Simulation summary

At the r²SCAN+rVV10 level, As8FeHg7P8 (P1) shows a formation energy of 0.13 eV/atom.

At the r2SCAN meta-GGA level, Ga2Ni3O8Ti (R-3m) shows a formation energy of -1.98 eV/atom.